optB88-vdW predicts that cubic Hf1 Pd1 Pt1 Zn1 in F-43m, cubic (remark: doubtful: it includes the strain energy of another functional's geometry) has a formation energy per atom of -0.86 eV atom⁻¹.